Zr10Si7 (space group P-31m), neutral interstitial C, 34-atom supercell / BEEF-vdW / mean density of states in a window of roughly ±0.4 eV centred on E_F 0.612 states/eV per atom
TaNb14Rh (space group P4/mmm), neutral Rh-on-Nb antisite (site 5 of 5), 32-atom cell, from the pure elements / PBEsol / ΔE_f -0.80 eV
Ca2Ru2O7 (space group I41/amd), S atom occupying an O lattice site (next to 4 Ca), 1 of 28 replaced / r2SCAN (remark: doubtful) / energy of substitution 3.74 eV
PtNi2Al3 (space group Pmmm), Ga atom occupying an Al lattice site (next to 6 Al, 6 Ni and 2 Pt), 1 of 12 replaced / r2SCAN+SOC / mean density of states in a window of roughly ±0.4 eV centred on E_F 0.407 states/eV per atom
Cd4Zn4S7Te (space group Pm), neutral vacancy on the Cd sublattice (site 4 of 4), 32-atom supercell / HSE06 (remark: doubtful) / total spin magnetic moment of the cell 0.500 Bohr magnetons / maximum local spin moment 0.153 Bohr magnetons
InGaS2(001) slab (space group C2/c), thickness t = 11.9 Å / HISS / electron affinity (EA) 3.57 eV
LuB2C (space group Pbam) / LDA (remark: doubtful: it includes the strain energy of another functional's geometry) / enthalpy of formation -0.61 eV per atom
Mg2ZrO4 (space group C2/m), neutral vacancy on the O sublattice (next to 2 Mg and 2 Zr), 42-atom supercell / HSE06 / theoretical width of the largest electronic gap close to E_F 2.973 eV / theoretical energy of the lowest unoccupied state relative to the highest occupied state 2.309 eV
CaCdC4N4S4 (space group C2) / HSEsol / theoretical electronic band gap 4.03 eV
Ti2Sn (space group I4/mmm), (001) surface, 4.5 Å film / r2SCAN / work function 3.35 eV
RuRh4 (space group C2/m), neutral Ru-on-Rh antisite defect, 30-atom supercell / N12 / mean density of states in a window of roughly ±0.4 eV centred on E_F 1.271 states/eV per atom
NbS (space group P-3m1) / r2SCAN+SOC / mean density of states in a window of roughly ±0.4 eV centred on E_F 0.606 states/eV per atom